Calculated properties

Li2CaI4 (space group C2/m) by r2SCAN+rVV10 → total magnetic moment per atom 0.00 μ_B/atom
Rb2LiScF6 (space group Fm-3m) by QSGW → QSGW direct band gap 14.43 eV
SrPd2Zn3 (space group P6/mmm) by DFT-r2SCAN → V/N 18.3 Å3/atom
NaBaP3O9·3H2O (space group P-1) by r2SCAN0 → calculated band-gap energy 8.41 eV
RbInTe (space group Cmcm) by a learned potential, harmonic, on a structure that the potential relaxed and DFT didn't → minimum optical mode frequency at Γ from a machine-learning force field (MLFF, imaginary modes negative) 41 cm⁻¹, highest Γ-point phonon frequency without LO-TO splitting (machine-learning potential) 177 cm⁻¹, lowest vibrational wavenumber among modes that double the unit cell (machine-learned force field, negative when imaginary) 12 cm⁻¹, MLIP minimum phonon frequency ω_min (negative if imaginary, otherwise 0) 0 cm⁻¹, MLIP maximum phonon frequency 177 cm⁻¹, mean phonon frequency ⟨ω⟩ (MLIP) 88 cm⁻¹
rock-salt PbSe (space group Fm-3m) by r2SCAN+rVV10 → crystallographic density Dx 8.20 g cm⁻³, energy relative to competing phases -357 meV per atom, atomisation energy per atom 3.55 eV/atom [experiment: density 8.3 g/cm³, cohesive energy 523 kJ/mol (heats of formation)]
KLi2Sb (space group Fm-3m) by r2SCAN+rVV10 → crystallographic density Dx 3.16 g cm⁻³, energy relative to competing phases 57 meV per atom, atomisation energy per atom 2.37 eV/atom
YMgNi4 (space group F-43m) by DFT-r2SCAN → bulk modulus 133 GPa
Dy2Al3Si2 (space group C2/m) by linear response in r2SCAN → electron-phonon coupling constant λ (r2SCAN) 0.28
α-ThC2 (space group C2/c) by derived from the RPA on the volume (on r2SCAN's orbitals) → Th mass concentration at the RPA equilibrium volume 8.32 g cm⁻³
Sc5Bi4Se (space group R-3m) by DFT-r2SCAN → total magnetic moment per atom 0.00 μ_B/atom
MnTl3 (space group P42/mnm) by DFT-r2SCAN → modulus of rigidity (G) 14 GPa, Young's modulus (Y) 37 GPa